With LAK on r2SCAN geometries, we obtain for an O atom (bonded to 1 In, 2 Ga and 1 Zn; 3.70 Å from the defect) at an O vacancy (charge +2; the missing O was bonded to 3 In; nearest metals In at 1.9 Å, In at 2.3 Å, In at 2.3 Å, Ga at 3.0 Å and Ga at 3.5 Å) in amorphous InGaZnO4 (cooled at 3 K/ps) (remark: such values missed their lab check; a learned potential made the glass) a nuclear quadrupole coupling constant C_Q of ¹⁷O of -1.66 MHz.